DFT results

MgCuSb (space group Pnma), Sn substituting for Sb, 1 in 16 by DFT-r2SCAN => a 7.336 Å, b-axis lattice constant 4.264 Å, cell parameter along the c axis 7.478 Å, mean distance between the dopant and its 9 nearest neighbours 2.833 Å, per-atom volume change ΔV/V0 -0.197 %
orthorhombic barium digermanide, Tl incorporated on the Ge sublattice (Tl_Ge) (site 1 of 3), 1 of 32 replaced by DFT-r2SCAN => a 9.138 Å, b-axis lattice constant 6.869 Å, cell parameter along the c axis 11.77 Å, mean distance between the dopant and its 3 nearest neighbours 2.887 Å, per-atom volume change ΔV/V0 0.486 %